Computed values

According to harmonic transition-state theory on rev-vdW-DF2, the reaction Rh(MeCp)(chd)* → Rh(MeCp)* + chd* on Rh(111) precovered with 7.6 O per nm² (1.57 nm² cell, chd: 1,3-cyclohexadiene) (remark: this method missed its lab check on clean surfaces' barriers; the layer has a lower arrangement that the search missed; the search may have missed a lower arrangement of the layer; any barrier to entering the layer is left out; DFT didn't follow the whole path; may be too fast, as any rise to the separated fragments isn't counted) has a log10 of the probability of reaction per impinging gas molecule at 300 °C, provided the layer does not block it of -2.3. According to harmonic transition-state theory on RPBE//rev-vdW-DF2, the elementary step HCHO* → CH2* + O* on PF3-covered Ru(0001) with 2.9 preadsorbed PF3 per nm² (1.02 nm² surface supercell) (remark: any barrier to entering the layer is left out) has a log10 of the probability of reaction per impinging gas molecule at 300 °C, provided the layer does not block it of -7.6. According to harmonic transition-state theory on optB88-vdW//rev-vdW-DF2, NH3* dissociation to NH2* and H* on the Mo(321) surface at a Cp precoverage of 2.4 nm⁻² (1.67 nm² surface supercell) (remark: the same calculation in rev-vdW-DF2 missed its lab check on clean surfaces' barriers; the layer has a lower arrangement that the search missed; any barrier to entering the layer is left out) has a log10 of the probability of reaction per impinging gas molecule at 300 °C, provided the layer does not block it of -2.8.